praseodymium iridium germanide Pr$_2$Ir$_3$Ge$_5$ [Ibam] by r2SCAN → mean imaginary dielectric constant ε₂ due to interband transitions at wavelengths of 800 to 2500 nm 28
yttrium palladium indium silicide Y$_3$PdIn$_3$Si$_2$ [P$\bar{6}$2m] by r2SCAN → mean imaginary dielectric constant ε₂ due to interband transitions at wavelengths of 800 to 2500 nm 20
strontium palladium arsenide Sr$_3$Pd$_2$As$_4$ [C2/m] by r2SCAN → mean imaginary dielectric constant ε₂ due to interband transitions at wavelengths of 800 to 2500 nm 5.2
scandium cobalt sulfide Sc$_7$Co$_2$S$_2$ [Imm2] by r2SCAN → mean imaginary dielectric constant ε₂ due to interband transitions at wavelengths of 800 to 2500 nm 32
Er-Ti-Ga compound ErTi$_2$Ga$_4$ [I4/mmm] by r2SCAN → mean imaginary dielectric constant ε₂ due to interband transitions at wavelengths of 800 to 2500 nm 32
Hf-Ir-Pd-Zn compound HfIrPdZn [I$\bar{4}$m2] by r2SCAN → mean imaginary dielectric constant ε₂ due to interband transitions at wavelengths of 800 to 2500 nm 26
cerium europium silicide CeEu$_2$Si$_4$ [Immm] by r2SCAN → mean imaginary dielectric constant ε₂ due to interband transitions at wavelengths of 800 to 2500 nm 29
titanium niobium tin antimonide TiNbSn$_2$Sb$_2$ [P4mm] by r2SCAN → mean imaginary dielectric constant ε₂ due to interband transitions at wavelengths of 800 to 2500 nm 19
As3 Mo2 P1 [Cm] by r2SCAN → mean imaginary dielectric constant ε₂ due to interband transitions at wavelengths of 800 to 2500 nm 18
Ni-Au-Zn compound NiAu$_2$Zn [P4mm] by r2SCAN → mean imaginary dielectric constant ε₂ due to interband transitions at wavelengths of 800 to 2500 nm 30
CmIr$_3$P [I4mm] by r2SCAN → mean imaginary dielectric constant ε₂ due to interband transitions at wavelengths of 800 to 2500 nm 44
Mg-Nb-Ru compound MgNb$_3$Ru$_4$ [I4/mmm] by r2SCAN → mean imaginary dielectric constant ε₂ due to interband transitions at wavelengths of 800 to 2500 nm 36
Cu5Sn2S7 [C2] by r2SCAN → mean imaginary dielectric constant ε₂ due to interband transitions at wavelengths of 800 to 2500 nm 3.8
Zr-Rh-Cu compound ZrRh$_2$Cu [P4/mmm] by r2SCAN → mean imaginary dielectric constant ε₂ due to interband transitions at wavelengths of 800 to 2500 nm 22
Ti-Pd compound TiPd$_2$ [I4/mmm] by r2SCAN → mean imaginary dielectric constant ε₂ due to interband transitions at wavelengths of 800 to 2500 nm 19
Sr-Ga-Al compound SrGa$_2$Al$_2$ [P4/nmm] by r2SCAN → mean imaginary dielectric constant ε₂ due to interband transitions at wavelengths of 800 to 2500 nm 21
ZrTiRu [P4/nmm] by r2SCAN → mean imaginary dielectric constant ε₂ due to interband transitions at wavelengths of 800 to 2500 nm 35
lanthanum gold indium silicide La$_2$Au$_4$InSi$_3$ [P$\bar{4}$m2] by r2SCAN → mean imaginary dielectric constant ε₂ due to interband transitions at wavelengths of 800 to 2500 nm 22
LaCuAs2 [P4/nmm] by r2SCAN → mean imaginary dielectric constant ε₂ due to interband transitions at wavelengths of 800 to 2500 nm 11
Hf3In4 [P4/mbm] by r2SCAN → mean imaginary dielectric constant ε₂ due to interband transitions at wavelengths of 800 to 2500 nm 44
P1 Pd1 Se2 Y4 [P2/m] by r2SCAN → mean imaginary dielectric constant ε₂ due to interband transitions at wavelengths of 800 to 2500 nm 20
Ti3MoPd2 [Cmmm] by r2SCAN → mean imaginary dielectric constant ε₂ due to interband transitions at wavelengths of 800 to 2500 nm 38
Ge2 Hf1 Sb2 Ti1 [P4mm] by r2SCAN → mean imaginary dielectric constant ε₂ due to interband transitions at wavelengths of 800 to 2500 nm 17
strontium calcium palladium silicide SrCaPdSi$_3$ [Fmmm] by r2SCAN → mean imaginary dielectric constant ε₂ due to interband transitions at wavelengths of 800 to 2500 nm 18
rhodium hafnium germanide Rh$_2$HfGe [Cmcm] by r2SCAN → mean imaginary dielectric constant ε₂ due to interband transitions at wavelengths of 800 to 2500 nm 16
Zr2GeSiTe2 [P-4m2] by r2SCAN+rVV10 → mean imaginary dielectric constant ε₂ due to interband transitions at wavelengths of 800 to 2500 nm 17
calcium palladium phosphide CaPd$_2$P [Pnma] by r2SCAN → mean imaginary dielectric constant ε₂ due to interband transitions at wavelengths of 800 to 2500 nm 19
Sb2 Sn1 Te3 Y6 [C2/m] by r2SCAN+rVV10 → mean imaginary dielectric constant ε₂ due to interband transitions at wavelengths of 800 to 2500 nm 2.9
Hf-Ru-Sn compound HfRuSn [P$\bar{6}$2m] by r2SCAN → mean imaginary dielectric constant ε₂ due to interband transitions at wavelengths of 800 to 2500 nm 13
YSc3Rh2 [Pmc21] by r2SCAN → mean imaginary dielectric constant ε₂ due to interband transitions at wavelengths of 800 to 2500 nm 33
Hf4Ru3Cu [Pmmm] by r2SCAN → mean imaginary dielectric constant ε₂ due to interband transitions at wavelengths of 800 to 2500 nm 27
lanthanum nickel antimonide La$_2$Ni$_2$Sb [P4/mbm] by r2SCAN → mean imaginary dielectric constant ε₂ due to interband transitions at wavelengths of 800 to 2500 nm 35